Computed values

With r2SCAN, we obtain for GaAuZr in F-43m, #216 a closest Au–Ga contact distance of 2.71 Å and a closest Zr–Au contact distance of 2.71 Å.
With r²SCAN+U, we obtain for MnMg30CaO32 in P4/mmm, #123 a closest Mg–O contact distance of 2.01 Å, a closest Mn–O contact distance of 2.16 Å and a closest Ca–O contact distance of 2.22 Å.
With r2SCAN, we obtain for CoFe4SiB2 in I4/mcm, #140 a smallest boron–boron separation d_min of 1.89 Å, a closest Fe–B contact distance of 2.14 Å, a closest Co–B contact distance of 2.20 Å and a closest Fe–Si contact distance of 2.35 Å.
With r2SCAN, we obtain for Ga2AgCuSc4 in R-3m, #166 a closest Sc–Cu contact distance of 2.81 Å, a closest Sc–Ga contact distance of 2.85 Å and a closest Sc–Ag contact distance of 2.92 Å.
Calculations on CoZrSi in Cmcm, #63 with r2SCAN yield a closest Co–Si contact distance of 2.33 Å and a closest Zr–Si contact distance of 2.73 Å.
With r2SCAN, we obtain for Ce6CO5 in C2/m a closest Ce–O contact distance of 2.49 Å and a closest Ce–C contact distance of 2.53 Å.
Calculations on Y2AgGe2 in C2/m with r2SCAN yield a smallest germanium–germanium separation d_min of 2.54 Å, a closest Ag–Ge contact distance of 2.60 Å and a closest Y–Ge contact distance of 2.98 Å.
Calculations on AlInSr in Pnma, #62 with r2SCAN yield a closest In–Al contact distance of 2.85 Å and a closest Sr–Al contact distance of 3.34 Å.
With r2SCAN, we obtain for Zr3Cu2Zn7 in R-3m a closest Cu–Zn contact distance of 2.48 Å, a smallest zinc–zinc separation d_min of 2.52 Å, a closest Zr–Cu contact distance of 2.96 Å and a closest Zr–Zn contact distance of 2.97 Å.
Calculations on C10H24N2NiO6 in C2 with r²SCAN+rVV10 yield a closest H–O contact distance of 0.98 Å, a closest N–H contact distance of 1.02 Å, a closest H–C contact distance of 1.09 Å, a closest C–O contact distance of 1.25 Å and a closest Ni–O contact distance of 2.05 Å.
Calculations on Sn6PdY2 in Cmmm, #65 with r2SCAN yield a closest Pd–Sn contact distance of 2.77 Å, a smallest tin–tin separation d_min of 2.96 Å and a closest Y–Sn contact distance of 3.19 Å.
With r2SCAN, we obtain for Co3Mn3Si2 in R3m, #160 a closest Co–Si contact distance of 2.39 Å, a closest Mn–Co contact distance of 2.40 Å and a smallest manganese–manganese separation d_min of 2.45 Å.